According to r2SCAN, As on O's site in WO3 (space group P21/c) (on the 4e site with 2 W neighbours at a mean 1.91 Å) has a nearest-neighbour As–O distance, charge state +5 of 1.84 angstrom and an As off-site displacement, q = +5 of 2.56 angstrom.
According to optB88-vdW//rev-vdW-DF2, CHCHCHCH adsorbed on Si-terminated C54-TiSi2(111) (remark: the same calculation in rev-vdW-DF2 missed its lab check) has an energy of formation from CH4(g) and H2(g) of 4.21 eV.
According to PBEsol, F-substituted O site in an a-HfO2 stack with W(110) electrodes on both sides and 6.2 more O per square nanometre (1.6 Å from the electrode's outer plane at interface 1, at a site bonded to 1 Hf + 2 W, 8.8×10¹³ per cm²) (remark: one site in one model) has a number of electrons donated to the metal gate by the defect, Bader partitioning of 0.45 and a net atomic charge of F from Bader analysis of -0.77 e.
According to ωB97M-V//PBE0-D3(BJ), the gas-phase reaction Te(tBu)2 + NH3 → Te(tBu)(NH2) + isobutane (remark: not checked against measurements) has a ΔrH(298 K) of 9.9 kJ/mol, a Gibbs free energy change of the reaction at 298 K and 1 bar of 2 kJ/mol, a Gibbs free energy change of the reaction at 500 K and 1 bar of -4 kJ/mol and a Gibbs free energy change of the reaction at 700 K and 1 bar of -10 kJ/mol.